## AcBiO<sub>2</sub>Te in I4mm
r²SCAN+rVV10 results
net magnetic moment μ: 0.00 μB/atom